Calculated properties

## osarsite (OsAsS) (P21/c), (11-1) surface
r2SCAN+rVV10 results
surface energy per unit area: 1.83 J/m2

## MgGa2SnAs4 (I-4)
DFT (r2SCAN) results
E$_{form}$: -0.41 eV/atom

## Sc$_{8}$Ni$_{8}$P$_{8}$H (#6), spin polarisation off
DFT (r2SCAN) results
average volume per atom: 13.4 Å^3/atom

## Bi$_{2}$SeS$_{2}$ (#166)
DFT (r2SCAN) results
computed energy gap: 1.25 eV

## La$_{5}$PTe$_{4}$ (#139)
r2SCAN+rVV10 results
total magnetic moment per atom: 0.00 Bohr magnetons per atom

## scandium niobate (ScNbO$_{4}$) (#36)
DFT (r2SCAN) results
total magnetic moment per atom: 0.00 Bohr magnetons per atom

## CaZrP$_{2}$ (#166)
DFT (r2SCAN) results
modulus of elasticity in shear: 59 GPa
Young's modulus of elasticity: 145 GPa

## La2O2Te (I4/mmm)
derived from HSE06, and from the study of doping limits (r2SCAN, against HSE06's band edges) results
Fermi energy range ΔE$_{F}$ between the two doping limits: 3.80 eV

## Pb$_{2}$Pa$_{2}$O$_{7}$ (#9)
DFT (r2SCAN) results
bulk modulus B: 74 GPa

## Cu3NbO4 (Pnma)
DFT (r2SCAN) results
bulk modulus B: 48 GPa

## CdCo15(CO3)16 (R-3)
r2SCAN+U results
total magnetic moment per atom: 0.04 Bohr magnetons per atom

## Ni$_{2}$V$_{4}$O$_{9}$ (#165)
hybrid DFT (HSE06) results
highest magnetic moment on any atom: 1.67 μB
magnetization: 0.00 T

## AgZn$_{2}$AlTe$_{4}$ (#82)
r2SCAN+rVV10 results
E$_{form}$: -0.45 eV/atom

## Li$_{4}$Bi$_{2}$O$_{5}$ (#2)
DFT (r2SCAN) results
E$_{form}$: -1.69 eV/atom

## iron diboride (FeB$_{2}$) (#62)
DFT (PBEsol) results
bulk modulus B: 333 GPa

## (11$\bar{2}$0)-oriented BaZrGe$_{3}$O$_{9}$ surface (#188)
DFT (r2SCAN) results
surface energy per unit area: 1.23 J/m2